rev-vdW-DF2 run on reaction Ru(acac)2* → Ru(acac)* + acac* on Al-terminated RuAl(100) precovered with 7.4 Al per nm², 1.61 nm² cell, acac: acetylacetonate finished: r(Ru···C) of the scissile bond in the transition structure = 2.99 Å, magnitude of the TS imaginary frequency with the slab atoms held fixed = 168 1/cm, net Bader charge of the adsorbate at the transition state = -6.04 e, ΔZPE‡ (forward) = -0.03 eV
rev-vdW-DF2 run on the reaction RuCp2* → Ru(Cp)* + (Cp)* on Ru(0001) precovered with 7.5 CO per nm², 1.59 nm² cell (remark: DFT didn't follow the whole path) finished: r(Ru···C) of the scissile bond in the transition structure = 2.19 Å, magnitude of the TS imaginary frequency with the slab atoms held fixed = 82 1/cm, net Bader charge of the adsorbate at the transition state = 0.35 e, ΔZPE‡ (forward) = -0.06 eV